DFT results

When MgCd [Pmma] is calculated with isotropic Eliashberg theory in PBEsol, the isotropic Eliashberg Tc is 0.0 K.